* Ge<sub>2</sub>AsO<sub>6</sub> (P4<sub>2</sub>/mnm): r2SCAN, for the best-conducting or the mean polarisation lowest plasmon resonance energy (max-conductivity or avg. polarization) 1.52 eV
* Zn<sub>6</sub>ScHfN<sub>6</sub> (P-3m1): r2SCAN, for the best-conducting or the mean polarisation lowest plasmon resonance energy (max-conductivity or avg. polarization) 1.18 eV
* PtTe<sub>4</sub> (R-3m): r2SCAN+rVV10, for the best-conducting or the mean polarisation lowest plasmon resonance energy (max-conductivity or avg. polarization) 6.34 eV
* Y<sub>4</sub>BiTe<sub>3</sub> (Pm-3m): r2SCAN, for the best-conducting or the mean polarisation (remark: above a zero of ε1 at 1.68 eV that is too damped to count) lowest plasmon resonance energy (max-conductivity or avg. polarization) 15.61 eV
* LiPo<sub>4</sub>Te<sub>3</sub> (Pm-3m): r2SCAN, for the best-conducting or the mean polarisation lowest plasmon resonance energy (max-conductivity or avg. polarization) 4.37 eV
* PbCuOSe (P4/nmm): r2SCAN, for the best-conducting or the mean polarisation lowest plasmon resonance energy (max-conductivity or avg. polarization) 1.48 eV
* KCa<sub>3</sub>Nb<sub>4</sub>O<sub>12</sub> (Im-3): r2SCAN, for the best-conducting or the mean polarisation lowest plasmon resonance energy (max-conductivity or avg. polarization) 1.98 eV
* Li<sub>5</sub>MgHf<sub>18</sub>N<sub>24</sub> (P-3m1): r2SCAN, for the best-conducting or the mean polarisation lowest plasmon resonance energy (max-conductivity or avg. polarization) 1.98 eV
* Sc5N4H (I4/m): r2SCAN, for the best-conducting or the mean polarisation (remark: above a zero of ε1 at 2.08 eV that is too damped to count) lowest plasmon resonance energy (max-conductivity or avg. polarization) 13.55 eV
* MgTi3N4 (R-3m): r2SCAN, for the best-conducting or the mean polarisation lowest plasmon resonance energy (max-conductivity or avg. polarization) 1.93 eV
* K<sub>7</sub>WMo<sub>7</sub>O<sub>24</sub> (R3m): r2SCAN, for the best-conducting or the mean polarisation lowest plasmon resonance energy (max-conductivity or avg. polarization) 2.09 eV
* NaCl-type lanthanum monotelluride: r2SCAN+rVV10, for the best-conducting or the mean polarisation (remark: above a zero of ε1 at 1.83 eV that is too damped to count) lowest plasmon resonance energy (max-conductivity or avg. polarization) 10.29 eV
* Hg<sub>8</sub>Te (P4/m): r2SCAN+rVV10, for the best-conducting or the mean polarisation lowest plasmon resonance energy (max-conductivity or avg. polarization) 9.83 eV
* half-Heusler MgCuSn, wavelength: 800, thickness: 10: PBEsol, for the best-conducting or the mean polarisation lowest plasmon resonance energy (max-conductivity or avg. polarization) 1.83 eV
* Li<sub>3</sub>SnGe<sub>2</sub> (Cmcm): r2SCAN, for the best-conducting or the mean polarisation (remark: above a zero of ε1 at 5.52 eV that is too damped to count) lowest plasmon resonance energy (max-conductivity or avg. polarization) 14.29 eV
* K<sub>4</sub>Ba<sub>3</sub>Bi<sub>7</sub>O<sub>21</sub> (R3): r2SCAN+rVV10, for the best-conducting or the mean polarisation lowest plasmon resonance energy (max-conductivity or avg. polarization) 1.60 eV
* Ba<sub>3</sub>LaV<sub>2</sub>Mo<sub>2</sub>O<sub>12</sub> (Pn-3m), wavelength: 555, thickness: 200: r2SCAN, for the best-conducting or the mean polarisation (remark: above a zero of ε1 at 0.49 eV that is too damped to count) lowest plasmon resonance energy (max-conductivity or avg. polarization) 1.99 eV
* Li<sub>19</sub>Cu<sub>2</sub>Zn<sub>3</sub>Si<sub>8</sub> (P-4), wavelength: 633, thickness: 10: PBEsol, for the best-conducting or the mean polarisation lowest plasmon resonance energy (max-conductivity or avg. polarization) 1.72 eV
* Pd<sub>3</sub>PtAl<sub>4</sub> (I4/mmm): r2SCAN, for the best-conducting or the mean polarisation (remark: above a zero of ε1 at 2.33 eV that is too damped to count) lowest plasmon resonance energy (max-conductivity or avg. polarization) 19.06 eV
* PbYMn<sub>2</sub>Te<sub>8</sub> (Pmma), wavelength: 633, thickness: 10: r2SCAN+rVV10, for the best-conducting or the mean polarisation (remark: above a zero of ε1 at 1.25 eV that is too damped to count) lowest plasmon resonance energy (max-conductivity or avg. polarization) 15.49 eV
* Re<sub>7</sub>Ir (P-6m2), wavelength: 633, thickness: 10: r2SCAN, for the best-conducting or the mean polarisation (remark: above a zero of ε1 at 2.25 eV that is too damped to count) lowest plasmon resonance energy (max-conductivity or avg. polarization) 14.22 eV
* Li<sub>3</sub>Y<sub>13</sub>O<sub>10</sub>N<sub>6</sub> (P4/mmm): r2SCAN, for the best-conducting or the mean polarisation lowest plasmon resonance energy (max-conductivity or avg. polarization) 2.02 eV
* Na<sub>3</sub>SnBi<sub>2</sub> (Pmma): r2SCAN+rVV10, for the best-conducting or the mean polarisation lowest plasmon resonance energy (max-conductivity or avg. polarization) 3.60 eV
* Sc<sub>3</sub>SbTe<sub>2</sub> (Immm): r2SCAN+rVV10, for the best-conducting or the mean polarisation (remark: above a zero of ε1 at 1.35 eV that is too damped to count) lowest plasmon resonance energy (max-conductivity or avg. polarization) 16.41 eV